Compound	Case	Theory	Remark	Result
a-SiO$_{2}$ (4.1 OH/nm²)	C atom (in C2H2; bonded to H and C, and to O of the surface) of reacted C2H2 (inserted into a surface Si-O bond), adsorbed at an areal density of 0.69/nm²	r2SCAN ΔSCF on r2SCAN+rVV10 geometries	its lab check passed, but had no case like this; one small patch, and a learned potential made the glass; the surface is metastable, as it has a lower form; other products may be lower	C 1s core-electron binding energy (CEBE) from the adsorbate-free substrate's vacuum level on a scale anchored to one measured line 292.55 eV
monoclinic HfO$_{2}$($\bar{1}$11) hydroxylated to 2.3 bridged and 2.3 terminal OH groups/nm²	C atom (in C9H17HfN2O3; bonded to 3 H and N; one of 3 alike) of the adsorbed product of the step O-Hf(C5H5)(NMe2)2* + O3 → O-Hf(C5H5)(NMe2)(NMeCH2-OOOH)* (earlier: HfCp(NMe2)3 binds at O-H and loses NMe2 as HNMe2), adsorbed at an areal density of 0.76/nm²	HSE06 ΔSCF on r2SCAN+rVV10 geometries	its lab check passed, but had no case like this; the product may have lower forms	C 1s core-electron binding energy (CEBE) from the adsorbate-free substrate's vacuum level on a scale anchored to one measured line 290.29 eV
Ir(111), with a quarter layer of O in fcc hollows (2×2)	C atom (bonded to O, and to Ir of the surface) of intact adsorbed Mo(CO)6, coverage 0.98 per nm²	r2SCAN ΔSCF on r2SCAN+rVV10 geometries	its lab check passed, but had no case like this; partly dissociated, with a bond stretched by over 18%; at best metastable, as a reacted form is lower; a bond of the surface opens	C 1s core-level binding energy (CLBE, Fermi-level reference, aligned to one measured peak) 286.15 eV
hydroxyl-covered (0001) face of alpha-Al$_{2}$O$_{3}$ bearing 15.3 bridged OH groups per square nanometre	C atom (bonded to 3 H and N; one of 8 alike) of intact adsorbed Zr(NMe2)4, adsorbed at an areal density of 0.73/nm²	HSE06 ΔSCF on r2SCAN+rVV10 geometries	its lab check passed, but had no case like this	C 1s core-electron binding energy (CEBE) from the adsorbate-free substrate's vacuum level on a scale anchored to one measured line 289.69 eV
clean (0001) surface of ruthenium	C atom (in C8H10O2Ru; bonded to 2 H, C and Ru; one of 2 alike) of the adsorbed product of the step Ru(dmbd)(CO)3 → Ru(dmbd)(CO)2* + CO* (dmbd = 2,3-dimethylbutadiene), adsorbed at an areal density of 0.99/nm²	RPBE ΔSCF on r2SCAN+rVV10 geometries	its lab check passed, but had no case like this; the product may have lower forms; a charge-transfer final state, so the main line may lie higher	C 1s core-level binding energy (CLBE, Fermi-level reference, aligned to one measured peak) 283.66 eV
bare RuAl (110) substrate	C atom (bonded to 3 H and N; one of 6 alike) of intact adsorbed Ta(NMe2)5, adsorbed at an areal density of 1.00/nm²	RPBE ΔSCF on r2SCAN+rVV10 geometries	its lab check passed, but had no case like this; at best metastable, as a reacted form is lower	C 1s core-level binding energy (CLBE, Fermi-level reference, aligned to one measured peak) 285.48 eV
amorphous InGaZnO4 with 6.9 OH per nm²	C atom (in C3H8AlO2; bonded to 3 H and C; one of 2 alike) of the adsorbed product of the step O-AlMe(OiPr)* + H2O → O-Al(OH)(OiPr)* + CH4 (earlier: AlMe2(OiPr) monomer binds at O-H and loses Me as CH4), coverage 0.86 per nm²	r2SCAN ΔSCF on r2SCAN+rVV10 geometries	its lab check passed, but had no case like this; one small patch, and a learned potential made the glass; the surface is metastable, as it has a lower form; the product may have lower forms	C 1s core-electron binding energy (CEBE) from the adsorbate-free substrate's vacuum level on a scale anchored to one measured line 289.76 eV
gaseous methoxytrimethylsilane (SiMe3(OMe))	C atom (bonded to 3 H and Si; one of 3 alike), isolated molecule	r2SCAN ΔSCF on r2SCAN+rVV10 geometries	-	vacuum-referenced C 1s core-level binding energy calibrated against one experimental peak 289.83 eV; C 1s chemical shift referenced to the carbon atom bonded to 4 H in the free CH$_{4}$ molecule -1.01 eV; C 1s CLS in the initial-state approximation, relative to C bonded to 4 H in an isolated CH$_{4}$ molecule -0.18 eV; screening contribution to the C 1s binding energy shift with respect to C bound to 4 H atoms in gaseous CH$_{4}$ -0.83 eV
clean C54-TiSi$_{2}$(001)	C atom (in C2H6In; bonded to 3 H and In) of reacted InMe3 (split into C2H6In (on Si and Ti) and CH3 (on Si)), adsorbed at an areal density of 0.64/nm²	RPBE ΔSCF on r2SCAN+rVV10 geometries	its lab check passed, but had no case like this; the thin slab distorts; the surface is metastable, as it has a lower form; other products may be lower	C 1s core-level binding energy (CLBE, Fermi-level reference, aligned to one measured peak) 284.14 eV
bare Si(100) in the p(2×2) buckled-dimer reconstruction	C atom (bonded to 2 H, N and C; one of 2 alike) of intact adsorbed HNEt2, adsorbed at an areal density of 0.85/nm²	r2SCAN ΔSCF on r2SCAN+rVV10 geometries	-	C 1s core-electron binding energy (CEBE) from the adsorbate-free substrate's vacuum level on a scale anchored to one measured line 291.50 eV
uncovered (111) face of CoSi$_{2}$ with a terminal silicon–cobalt–silicon trilayer	C atom (in C3H10AlN; bonded to 3 H and N; one of 3 alike) of reacted AlH3(NMe3) (split into C3H11AlN (on Co and Si) and H (on Co)), adsorbed at an areal density of 0.91/nm²	RPBE ΔSCF on r2SCAN+rVV10 geometries	its lab check passed, but had no case like this; other products may be lower; the hole is probably overscreened in this small cell	C 1s core-level binding energy (CLBE, Fermi-level reference, aligned to one measured peak) 286.80 eV
β-Si$_{3}$N$_{4}$(0001) slab terminated by 6.0 NH$_{2}$ and 6.0 NH per square nanometer of surface	C atom (bonded to 2 H, and to N of the surface) of intact adsorbed CH2, adsorbed at an areal density of 0.67/nm²	PBEsol ΔSCF on r2SCAN+rVV10 geometries	its lab check passed, but had no case like this; at best metastable, as a reacted form is lower	C 1s core-electron binding energy (CEBE) from the adsorbate-free substrate's vacuum level on a scale anchored to one measured line 287.21 eV
bare WC(0001), ending in W	-	RPBE ΔSCF on r2SCAN+rVV10 geometries	its lab check passed, but had no case like this	C 1s core-electron binding energy (CEBE) in the bulk interior, with respect to E$_{F}$ and calibrated to a single experimental line 282.79 eV
clean (110) surface of molybdenum	C atom (bonded to 2 H and 2 C; C-C 1.51 to 1.52 Å) of intact adsorbed BuNH2, adsorbed at an areal density of 0.89/nm²	PBEsol ΔSCF on r2SCAN+rVV10 geometries	its lab check passed, but had no case like this	C 1s core-level binding energy (CLBE, Fermi-level reference, aligned to one measured peak) 284.96 eV
gaseous hexafluoroacetylacetone (enol) (Hhfac)	C atom (bonded to O and 2 C; C-O 1.31 Å, C-C 1.36 to 1.52 Å), isolated, in vacuum	RPBE ΔSCF on r2SCAN+rVV10 geometries	-	vacuum-referenced C 1s core-level binding energy calibrated against one experimental peak 294.00 eV; C 1s chemical shift referenced to the carbon atom bonded to 4 H in the free CH$_{4}$ molecule 3.16 eV
bare TiN (100) substrate	C atom (bonded to H and 2 C) of intact adsorbed acetylacetone (enol), adsorbed at an areal density of 0.86/nm²	r2SCAN ΔSCF on r2SCAN+rVV10 geometries	its lab check passed, but had no case like this	C 1s core-level binding energy (CLBE, Fermi-level reference, aligned to one measured peak) 284.55 eV
gaseous tricarbonyl(methylcyclopentadienyl)manganese (Mn(MeCp)(CO)3)	C atom (bonded to H, 2 C and Mn; C-C 1.41 to 1.43 Å, C-Mn 2.14 Å; one of 2 alike), isolated molecule	RPBE ΔSCF on r2SCAN+rVV10 geometries	its lab check passed, but lacked some of these elements	vacuum-referenced C 1s core-level binding energy calibrated against one experimental peak 290.89 eV; C 1s chemical shift referenced to the carbon atom bonded to 4 H in the free CH$_{4}$ molecule 0.05 eV